Calculated properties

TM predicts that Zr₈FeNiCo₂ [P422] has a formation energy per atom of -0.21 eV per atom.
PBEsol gives Cd₄SSe₂Te [R3m] a formation energy per atom of -0.42 eV per atom.
PBEsol+D3 predicts that LiSb3O4I2 [Amm2] has a formation energy per atom of -1.39 eV per atom.
r2SCAN+rVV10 predicts that BaAl₂Si₂O₈ [P-3] has a formation energy per atom of -3.30 eV per atom. As measured, BaAl2Si2O8 (phase not stated) has a formation enthalpy of -4222.1 kJ/mol (298 K).
PET-OMat-S (machine-learned potential) gives Ta₄Nb₄CoRu [Cmmm] a formation energy per atom of -0.13 eV per atom.
PBEsol predicts that InGa₂Al₃P₆ [P-4m2] has a formation energy per atom of -0.44 eV per atom.
r2SCAN gives Al₄NiZn₃ [P4/mmm] a formation energy per atom of -0.11 eV per atom.
r2SCAN gives NiNbP2 [P63/mmc] a formation energy per atom of -0.82 eV per atom.
rev-vdW-DF2 predicts that HfZrS₃Te [P3m1] (remark: doubtful: it includes the strain energy of another functional's geometry) has a formation energy per atom of -1.52 eV per atom.
PET-MAD-S 1.6 (machine-learned potential) gives CaZn3SSe3 [P3m1] a formation energy per atom of -1.10 eV per atom.
PET-MAD-S 1.6 (machine-learned potential) predicts that D022 TiAl3 [I4/mmm] has a formation energy per atom of -0.44 eV per atom. Experimentally, it has a formation enthalpy of -146.44 kJ/mol, or -0.37944 eV/atom (298 K).
PET-OMat-S (machine-learned potential) gives MgZn2Se3 [P3m1] a formation energy per atom of -0.88 eV per atom.